DFT-LDA gives Ag3In [I4/mmm] a near-Fermi-level density of states (DOS, window half-width ≈ 0.4 eV) of 0.288 states/eV per atom.